First-principles data

HISS gives C on Si's site near the interface of nitrided SiO2 on the polar faces of 4H-SiC (1.1 Å into the 4H-SiC from interface 2, the C face, (000-1), of 4H-SiC against nitrided SiO2, at a site bonded to 2 C + 2 N) (remark: one site in one model; includes a wider rearrangement of the stack; its rebonding leaves an atom further out short of a bond; the same calculation in HSE06 missed its lab check) a +1/0 trap level above the valence band edge of 4H-SiC of 1.80 eV.